{"compound": "α-quartz SiO2(10-10) with 7.6 vicinal silanols per nm²", "system": "recoil ejection of O from the surface, kick along the outward normal to the O atom, which has 2 O-Si bonds to the surface and lies 1.12 Å below the highest atom, 1.31 nm² cell at 0 K", "method": "r2SCAN molecular dynamics", "remark": "not checked against measurements", "estimated outward kinetic energy of the ejected O atom after a recoil of 12.52 eV [eV]": 0.83, "estimated outward kinetic energy of the ejected O atom after a recoil of 13.58 eV [eV]": 2.50}
{"compound": "p(2×2)-reconstructed Ge(100) slab (initially adsorbate-free, tilted dimers) with O added at a surface density of 0.8 nm⁻²", "system": "recoil ejection of O from the surface, kick along the outward normal to the O atom, which has 2 O-Ge bonds to the surface and is outermost, 1.28 nm² cell at 0 K", "method": "r2SCAN molecular dynamics", "remark": "not checked against measurements", "estimated outward kinetic energy of the ejected O atom after a recoil of 7.036 eV [eV]": 0.42, "estimated outward kinetic energy of the ejected O atom after a recoil of 8.885 eV [eV]": 2.54}